Simulation summary

compound; case; functional; remark; result
bare Si(100), with buckled dimers (p(2×2)); "band of the antisymmetric deformation of CH3 bonded to Si (mixed with the umbrella of CH3 bonded to N; 6 modes per cell) at the reacting site after the step SiMe3(NMe2) → SiMe3* + NMe2*, 1.2 nm² cell"; rev-vdW-DF2; the product may have lower forms; intensity-weighted average harmonic wavenumber 1393 cm^-1
a-SiO2 surface at a coverage of 4.1 OH/nm²; "band of the rock of CH3 bonded to N (the 3rd highest in wavenumber of 4 such; one mode per cell) at the reacting site before the step O-H* + O-SiMe2(NMe2)* → (O)2SiMe2* + HNMe2 (earlier: SiMe2(NMe2)2 binds at O-H and loses NMe2 as HNMe2), 1.5 nm² per periodic cell"; r2SCAN+rVV10; "such values missed their lab check in r2SCAN+rVV10; one small patch, and a learned potential made the glass"; ν̃_harm 1115 cm^-1